{"compound": "gas-phase dissociative ionization e⁻ + Si(NMe2)3(OMe) → Si(NMe2)3⁺ + OCH3 + 2 e⁻", "method": "ωB97M-V//ωB97X-D3(BJ)", "remark": "not checked against measurements", "thermochemical threshold at 0 K [eV]": 10.01}